Computed values

Within optB88-vdW//r2SCAN+rVV10, the reaction [C4H12NSi]* + Hf(NMe2)4 → NMe2* + [C4H12NSi]Hf(NMe2)3* (Hf(NMe2)4 = tetrakis(dimethylamido)hafnium) at a full inhibitor layer of (dimethylamino)trimethylsilane (bound by SiMe3(NMe2) → SiC4H12N* + CH3*; 0.9 per nm²) on adsorbate-free amorphous Al2O3 (1.11 nm² supercell) (remark: not checked against measurements; a higher saddle may lie on the way; an unconfirmed saddle; one patch of a glass that a learned potential made) is found to have a TS energy relative to separated reactants of -0.24 eV and a transition-state energy relative to the adsorbed state of 1.16 eV. Within PW6B95-D3(BJ)//ωB97X-D3(BJ), the reactant complex (RC) for the ligand-exchange reaction Ir(CH2CHCH2)(CO)3 + Al(CH3)3 → Ir(CH3)(CO)3 + Al(CH2CHCH2)(CH3)2 in the gas phase (singlet state) (remark: not checked against measurements) is found to have a H_rel (298 K, separated reactants as zero) of -48.5 kJ/mol. the gas-phase reaction Zr(OiPr)4 + H2O → Zr(OH)(OiPr)3 + iPrOH was studied in transition-state theory on ωB97M-V//PBE0-D3(BJ) (remark: not checked against measurements; the saddle lies below the separated products; a structure keeps a stray imaginary mode; the reactants first form a complex; the barrier from the reactants' complex may be much higher), where its log10 of the effective first-order rate constant in s⁻¹ for 100 Pa of coreactant at 200 °C equals 1.4, its log10 of the effective first-order rate constant in s⁻¹ for 100 Pa of coreactant at 300 °C equals 1.2 and its log10 of the effective first-order rate constant in s⁻¹ for 100 Pa of coreactant at 400 °C equals 1.1. absorbed moisture (a single H2O, molecular or as two -OH groups) in amorphous indium-gallium-zinc oxide with a metal atom ratio of 2:1:3 (at a site beside a void where it rests at charge 0 as two hydroxyls, with O bonded to Ga at 2.02 Å, In at 2.12 Å, and O bonded to Ga at 1.89 Å, Zn at 2.06 Å, In at 2.43 Å) was studied in DD-PBE0 (remark: a learned potential made the glass; not checked against measurements, and a related check on crystals missed; one site in one model), where its energy change on splitting the molecule into two hydroxyl groups equals -0.55 eV. Al(CH3)3Br(ads) → Al(CH3)2Br(ads) + CH3(ads) on γ-TiAl(110) with Al termination was studied in harmonic transition-state theory on RPBE//rev-vdW-DF2, where its log10 kf(200 °C) in s⁻¹ equals 1.8, its log10 kf(300 °C) in s⁻¹ equals 3.6, its log10 kf(400 °C) in s⁻¹ equals 4.8 and its lg(k_rev/s⁻¹) at 300 °C, site-normalised, unit coverages equals 0.8. Within r2SCAN+rVV10, tetrakis(dimethylamido)hafnium adsorbed on a full inhibitor layer of butanoic acid (bound by nPrCOOH → C4H7O* + O* + ½ H2; 4.0 per nm²) on bare tungsten(110) (1.48 nm² supercell) is found to have a nearest-neighbour distance from the molecule's Hf to inhibitor H of 3.35 Å, a Hf height of the precursor above the pristine layer's top heavy atom of 1.4 Å and a net Bader charge on the adsorbed molecule of 0.03 e. The initial uptake of SiH2I2 after the inhibitor (dimethylamino)trimethylsilane (100 Pa; a layer with a one-molecule gap in each cell wherever it stays) on bare W(110) versus amorphous Si3N4 with 4.3 NH2 and 4.3 NH per nm² (precursor at 10 Pa) was studied in transition-state theory on r2SCAN+rVV10 (no better than guessing on published processes) (remark: this method missed its lab check on sticking probabilities; first steps on ideal surfaces, not a film's selectivity; one patch of a glass that a learned potential made; the slab has a lower form; this approach missed its lab check on selectivity; uptake on W(110) may be too high), where its decadic logarithm of the uptake rate ratio r(W(110))/r(Si3N4) at 250 °C equals 1.6, its decadic logarithm of the uptake rate ratio r(W(110))/r(Si3N4) at 400 °C equals 2.5 and its decadic logarithm of the uptake rate ratio r(W(110))/r(Si3N4) at 550 °C equals 3.1. the replacement of H2O by F⁻ in aqueous [CrF5(H2O)]²⁻ to form [CrF6]³⁻ was studied in LC-ωPBE-D3(BJ)/SMD//B3LYP-D4 with no outer waters (remark: the same calculation in ωB97M-V/SMD missed its lab check; the method's mean absolute error on like measurements is 8.8 log units), where its log K for binding at 25 °C equals 6.3. Within ωB97M-V//ωB97X-D3(BJ), gaseous HfMeCl2 (name: dichloro(methyl)hafnium) (remark: not checked against measurements) is found to have an IE_v of 7.64 eV, an adiabatic ionization energy (AIE) of 7.26 eV, a vertical electron affinity EA_v of 0.99 eV, an electron affinity (adiabatic) of 1.03 eV and a negative-ion vertical detachment energy of 1.12 eV. Within GGA-PBEsol, Fe [Im-3m] (in tension along [111], other stresses relaxed) is found to have a bond length d of the most stretched Fe–Fe pair at a tensile strain of 0% of 2.415 Å, a bond length d of the most stretched Fe–Fe pair at a tensile strain of 1% of 2.439 Å, a bond length d of the most stretched Fe–Fe pair at a tensile strain of 2.5% of 2.475 Å, a bond length d of the most stretched Fe–Fe pair at a tensile strain of 5% of 2.535 Å, a bond length d of the most stretched Fe–Fe pair at a tensile strain of 7.5% of 2.596 Å and a bond length d of the most stretched Fe–Fe pair at a tensile strain of 10% of 2.656 Å. Within r2SCAN-D4//ωB97X-D3(BJ), the gas-phase dissociative electron attachment e⁻ + Hf(SiH3)Cl3 → HfCl3⁻ + SiH3 (remark: not checked against measurements) is found to have a minimum energy thermochemically required for the reaction at 0 K of 1.40 eV. Within DD-PBE0, one added water molecule (whole or as two hydroxyls) in amorphous In-Ga-Zn oxide (In:Ga:Zn = 3:1:1) (at a site beside a void where it rests at charge 0 as a whole molecule, with O bonded to In at 2.33 Å, In at 2.59 Å) (remark: a learned potential made the glass; not checked against measurements, and a related check on crystals missed; one site in one model) is found to have an energy change on splitting the molecule into two hydroxyl groups of -0.01 eV. Within r2SCAN+rVV10, 6.25 cat.% Y + 3.12 cat.% Ti co-doped tetragonal ZrO2 (P42/nmc) with compensating O vacancies on 1.56% of O sites (zero stress, one Zr29Y2TiO63 special quasirandom structure (SQS)) (remark: this method missed its lab check) is found to have a mean static dielectric constant at fixed strain of 37.6, a lowest eigenvalue of the clamped static dielectric tensor of 21.5, an intermediate principal value of the clamped static dielectric tensor of 41.9 and a largest principal static dielectric constant at fixed strain of 49.3. Within LAK on r2SCAN geometries, a Ga atom (bonded to 4 O at 1.83 to 1.90 Å) (the lower in coupling of 2 such) in amorphous indium gallium zinc oxide with an atomic ratio of In:Ga:Zn = 3:1:2 (non-defective cell, melt-quench realization 7) (remark: such values missed their lab check; a learned potential made the glass) is found to have a C_Q(⁷¹Ga) of 12.7 MHz. gaseous WF4Cl2 (name: dichlorotetrafluorotungsten) was studied in ωB97M-V//ωB97X-D3(BJ) (remark: not checked against measurements; far from the other functionals), where its negative-ion vertical detachment energy equals 4.26 eV. Within optB88-vdW//rev-vdW-DF2, the reaction CHCHCHCH* → CHCHCHC* + H* on Mo(110) (remark: not checked against measurements) is found to have a reaction energy at infinite separation of the adsorbed species of -0.37 eV.